With HSE06, we obtain for a N–Al defect pair (N_{i}–Al_{Ga}) in alpha-gallium mononitride (charge +2, spin 1/2, about C1 symmetry, nucleus: Ga with 4 N at 1.89 to 2.06 Å, 2.84 Å from the atom with the most spin) (remark: the isotropic part lacks core polarization) a principal ⁶⁹Ga hyperfine value (smallest in size) of 40.0 MHz, a principal ⁶⁹Ga hyperfine value (middle in size) of 40.8 MHz and a principal ⁶⁹Ga hyperfine value (largest in size) of 112 MHz.